According to MACE-MPA-0 (machine-learned potential), yttrium orthoniobate (P2/c) has a bulk modulus of 143 GPa.

At the DFT-r2SCAN level, the point defect Ag_Ni (site 2 of 2) in Co3 Ni4 (I4/mmm) (12.5% Ag) shows a lattice parameter a of 2.494 Å, a length of lattice vector c of 24.95 Å, a ⟨d⟩ from the doped site to its 12 NNs of 2.580 Å and a per-atom volume change ΔV/V_0 of 4.595 %.